Simulation summary

PbSi$_{7}$ (No. 160)
functional: GGA-PBEsol
cell parameter a: 3.944 angstrom
c-axis lattice parameter: 39.13 angstrom
crystal density: 3.817 g cm⁻³
⟨d$_{NN}$⟩: 2.380 angstrom
minimum nearest-neighbour distance: 2.331 angstrom

CaMg14Nb (P-6m2)
functional: GGA-PBEsol
cell parameter a: 6.419 angstrom
c-axis lattice parameter: 10.17 angstrom

KLaFeTaO6 (P4mm), N substituting for O (site 1 of 4), 8.33% N
functional: GGA-PBEsol
remark: not the ground state
cell parameter a: 3.935 angstrom
c-axis lattice parameter: 7.753 angstrom
doped-site bond distance d$_{avg}$, averaged over the 2 nearest neighbours: 1.947 angstrom
volumetric strain based on volume per atom: -1.393 %

pyrite FeS$_{2}$ (No. 205)
functional: GGA-PBEsol
cell parameter a: 5.341 angstrom
measured: a = 5.417 Å (cubic, powder, 301 K, X-ray diffraction)

1T-TiSe$_{2}$
functional: PBE+D3(BJ)
cell parameter a: 3.482 angstrom
c-axis lattice parameter: 5.845 angstrom
crystal density: 5.569 g cm⁻³
⟨d$_{NN}$⟩: 2.541 angstrom
mean layer spacing: 5.845 angstrom
measured: a = 3.54 Å (CdI2 type), density = 5.26 g/cm³ (hexagonal)

sphalerite ZnTe, Ag substituting for Zn, 1 in 16
functional: GGA-PBE
cell parameter a: 6.187 angstrom
doped-site bond distance d$_{avg}$, averaged over the 4 nearest neighbours: 2.759 angstrom
volumetric strain based on volume per atom: 0.375 %

gamma-CuI, Se substituting for I, 1 in 16
functional: GGA-PBE
cell parameter a: 6.074 angstrom
doped-site bond distance d$_{avg}$, averaged over the 4 nearest neighbours: 2.349 angstrom
volumetric strain based on volume per atom: -1.747 %

BaCaZr2O6 (Imm2)
functional: GGA-PBEsol
cell parameter a: 5.837 angstrom
unit-cell edge length b: 8.126 angstrom
c-axis lattice parameter: 5.792 angstrom
crystal density: 5.510 g cm⁻³
⟨d$_{NN}$⟩: 2.163 angstrom
minimum nearest-neighbour distance: 2.066 angstrom

ordered In$_{0.25}$Ga$_{0.75}$Te$_{0.5}$Se$_{0.5}$ (No. 156), Cd substituting for In, 1 in 4
functional: r2SCAN+D3(BJ)
cell parameter a: 4.004 angstrom
c-axis lattice parameter: 16.29 angstrom
doped-site bond distance d$_{avg}$, averaged over the 4 nearest neighbours: 2.624 angstrom
volumetric strain based on volume per atom: -1.346 %

InP$_{3}$ (No. 166)
functional: r²SCAN
cell parameter a: 7.478 angstrom
c-axis lattice parameter: 10.11 angstrom
measured: a = 7.449, c = 9.885 Å

CdPbTe$_{2}$ (No. 166), Bi substituting for Cd, 14.3% Bi
functional: GGA-PBE
cell parameter a: 4.509 angstrom
c-axis lattice parameter: 22.08 angstrom
doped-site bond distance d$_{avg}$, averaged over the 6 nearest neighbours: 3.159 angstrom
volumetric strain based on volume per atom: 1.446 %

MoS$_{2}$, P substituting for S in a sheet, 1 in 24
functional: GGA-PBEsol
cell parameter a: 3.150 angstrom
thickness t measured between outermost atomic centres: 3.114 angstrom
doped-site bond distance d$_{avg}$, averaged over the 3 nearest neighbours: 2.379 angstrom
relative change in area per atom: 0.664 %

ZnNiAs$_{2}$Te$_{2}$ (No. 31)
functional: GGA-PBEsol
cell parameter a: 4.357 angstrom
unit-cell edge length b: 12.42 angstrom
c-axis lattice parameter: 5.420 angstrom
crystal density: 5.992 g cm⁻³
⟨d$_{NN}$⟩: 2.391 angstrom
minimum nearest-neighbour distance: 2.201 angstrom

B1 MgO, N substituting for O, 1 in 27
functional: GGA-PBE
cell parameter a: 4.255 angstrom
doped-site bond distance d$_{avg}$, averaged over the 6 nearest neighbours: 2.143 angstrom
volumetric strain based on volume per atom: 0.583 %

Sc$_{2}$CO (No. 187)
functional: GGA-PBE
cell parameter a: 3.812 angstrom
c-axis lattice parameter: 4.513 angstrom

AlNbTiC (No. 164), Mo substituting for Ti, 1 in 8
functional: r²SCAN
cell parameter a: 3.075 angstrom
c-axis lattice parameter: 13.80 angstrom
doped-site bond distance d$_{avg}$, averaged over the 3 nearest neighbours: 2.116 angstrom
volumetric strain based on volume per atom: -0.631 %

wurtzite ZnSe (No. 186), In substituting for Zn, 1 in 18
functional: GGA-PBEsol
cell parameter a: 4.012 angstrom
c-axis lattice parameter: 6.591 angstrom
doped-site bond distance d$_{avg}$, averaged over the 4 nearest neighbours: 2.684 angstrom
volumetric strain based on volume per atom: 2.446 %

ordered Ga$_{1.5}$Al$_{4.5}$O$_{8}$N (No. 1), close pair
functional: GGA-PBEsol
cell parameter a: 6.411 angstrom
unit-cell edge length b: 7.409 angstrom
c-axis lattice parameter: 7.526 angstrom
shortest N–N distance: 2.737 angstrom

Ga$_{7}$Te$_{10}$ (No. 155), Sn substituting for Ga (site 1 of 3), 1 in 14
functional: GGA-PBE
remark: doubtful
cell parameter a: 14.79 angstrom
volumetric strain based on volume per atom: 2.901 %

ZrTi3O8 (Cm), N substituting for O (site 1 of 8), 1 in 24
functional: GGA-PBEsol
cell parameter a: 10.57 angstrom
unit-cell edge length b: 3.857 angstrom
c-axis lattice parameter: 7.635 angstrom
doped-site bond distance d$_{avg}$, averaged over the 3 nearest neighbours: 2.006 angstrom
volumetric strain based on volume per atom: 0.299 %

fcc Al
functional: GGA-PBEsol
cell parameter a: 4.015 angstrom
crystal density: 2.770 g cm⁻³
⟨d$_{NN}$⟩: 2.839 angstrom
minimum nearest-neighbour distance: 2.839 angstrom
measured: a = 4.04 Å, density = 2.7 g/cm³ (fcc)

SnMg$_{2}$PCl$_{3}$ (No. 123), Al substituting for Sn, 1 in 4
functional: GGA-PBE
cell parameter a: 5.416 angstrom
c-axis lattice parameter: 5.446 angstrom
doped-site bond distance d$_{avg}$, averaged over the 6 nearest neighbours: 2.550 angstrom
volumetric strain based on volume per atom: -3.779 %

MnB$_{2}$ (No. 191), Mo substituting for Mn, 1 in 8
functional: GGA-PBEsol
cell parameter a: 2.996 angstrom
c-axis lattice parameter: 2.943 angstrom
doped-site bond distance d$_{avg}$, averaged over the 12 nearest neighbours: 2.307 angstrom
volumetric strain based on volume per atom: 2.727 %

ordered Cd$_{0.6}$Hg$_{0.2}$Zn$_{0.2}$Te (No. 8), In substituting for Cd (site 3 of 3), 1 in 9
functional: GGA-PBEsol
cell parameter a: 15.07 angstrom
unit-cell edge length b: 4.544 angstrom
c-axis lattice parameter: 11.14 angstrom
doped-site bond distance d$_{avg}$, averaged over the 4 nearest neighbours: 2.854 angstrom
volumetric strain based on volume per atom: 1.234 %